First-principles data

DFT-r2SCAN predicts that the (3-1-21) surface of Fe8Ga in R-3 has a WF of 4.00 eV. the study of a defect (r2SCAN, along one configuration coordinate) predicts that Mo on Cu's site in Ag2CuPO4 in P1 has a full width at half maximum of the defect emission at 300 K of 0.46 eV and a defect Huang-Rhys factor S of 17.6. DFT-r2SCAN predicts that SrPtTeO6 in P312 has a bulk elastic modulus of 108 GPa. DFT-r2SCAN gives As1 S2 Te1 in P1 a crystallographic density D_x of 3.41 g/cm^3 and a cohesive energy of 2.81 eV/atom. DFT-r2SCAN gives C1 Rh4 in R-3m (ISPIN = 1) a ΔE_f of 0.30 eV/atom. DFT-r2SCAN gives an Al4 Mo2 Sc1(001) slab in I4/mmm a WF of 3.85 eV. band alignment in G0W0 (on r2SCAN's bands) predicts that the (010) surface of Na2Te2O7 in Imma (remark: about 1.0 eV more on a face of like energy) has an IP (G0W0, most stable surface) of 8.48 eV and an electron affinity χ of the lowest-energy surface from G_0W_0 of 4.94 eV. r2SCAN+rVV10 gives a neutral Vac_{Te} center in Bi1 Na1 Te2 in R-3m (Te-rich chemical potentials) an E_form of 2.18 eV. DFT-r2SCAN gives Bi2 Ca3 Ge3 O12 in Ia-3d a mean atomic volume of 13.7 A^3/atom. DFT-r2SCAN predicts that a monazite-type holmium phosphate(110) slab has a γ_surf of 0.64 J/m2. DFT-r2SCAN predicts that Ge1 Ir1 V6 in Pm-3 has a bulk elastic modulus of 224 GPa. DFT-PBEsol gives Ba1 Cu2 Ga1 in R-3m a crystallographic density D_x of 6.37 g/cm^3, an energy relative to competing phases of -1 meV/atom and a total density of states (TDOS) at E_F of 0.48 per eV per atom. DFT-HSE06 predicts that Fe1 Ge1 O6 Sb1 in P-31c has a calculated minimum direct band gap of 3.55 eV, a crystallographic density D_x of 6.13 g/cm^3 and an energy relative to competing phases of 74 meV/atom. r2SCAN+rVV10 predicts that Ge1 In1 Na1 Se4 in P2_1/c has a crystallographic density D_x of 4.25 g/cm^3, an energy relative to competing phases of 44 meV/atom and a cohesive energy of 3.33 eV/atom. RPBE predicts that a P2 Pt8 Y1(100) slab in C2/m (slab: large) has a RPBE ΔE_ads(*S) of -1.628 eV. DFT-r2SCAN predicts that LiSr12Cu11Sc12Se36 in Imm2 has a ΔE_f of -1.72 eV/atom. DFT-r2SCAN predicts that Eu1 In1 N1 in Cmcm has a maximum local moment m_max of 6.57 μ_B, a μ_0M of 1.42 T, a modulus of the electron spin polarization P(E_F) of 79 % and an energy change from FM to the most stable non-FM ordering of 22 meV per magnetic atom. the study of a defect (r2SCAN, along one configuration coordinate) gives an Al_{Ti} center in Ba1 O12 Sr3 Ti4 in I4mm a defect Huang-Rhys factor S of 16.6 and an acceptor-related photoluminescence bandwidth (room temperature) of 0.638 eV. DFT-r2SCAN predicts that Cu2 P2 Zr1 in P-3m1 has a calculated band gap of 0.00 eV. DFT (LDA) predicts that Ba2 Ir1 Ni1 in Amm2 has a mean atomic volume of 26.7 A^3/atom. r2SCAN+rVV10 gives As3 Ba1 Sr1 in Pnna a G of 21 GPa and a Young's modulus E of 55 GPa. DFT-r2SCAN gives an O_{i} center in Lu2 O5 Zr1 in Cmcm a binding energy of a single interstitial O atom of -0.07 eV, a V(host + one O atom) − V(host) of 1.0 Å3 and a change in the cell's net magnetic moment due to a single oxygen interstitial of 0.00 μ_B. r2SCAN+rVV10 predicts that Cd2 Mg1 S1 Se2 in Cmc2_1 has a bulk elastic modulus of 56 GPa. r2SCAN, averaged at 300 K, over all directions gives C1 Ga3 N3 Si1 in Pm an average hole effective mass of 0.86 m0. r2SCAN+rVV10 gives a neutral Vac_{Se} center in As2 Bi4 Se3 in P-3m1 (Se-rich chemical potentials) an E_form of 1.74 eV. DFT-r2SCAN predicts that Hf1 N4 Sc4 in C2/m has a total magnetic moment per atom of 0.00 μB per atom. DFT-r2SCAN predicts that Al31 O48 Rh1 in R3 has a bulk elastic modulus of 256 GPa. r2SCAN+rVV10 predicts that ilmenite-type magnesium metastannate has a crystallographic density D_x of 5.67 g/cm^3, an energy relative to competing phases of 5 meV/atom and a cohesive energy of 5.14 eV/atom. r2SCAN+rVV10 gives Ag1 Al1 Cd2 Se4 in I-42m a crystallographic density D_x of 5.33 g/cm^3, an energy relative to competing phases of -1 meV/atom and a cohesive energy of 3.27 eV/atom. r2SCAN+rVV10 predicts that Cu1 N2 P1 in I-42d has an ε_static (polaron model input) of 10.2 and an average energy of the polar LO modes of 102 meV. DFT-r2SCAN predicts that Zr4Co in I4/mmm has a total magnetic moment per atom of 0.00 μB per atom. DFT-HSE06 predicts that Au1 Ru2 Y3 in P4/mmm has a calculated band gap of 0.00 eV.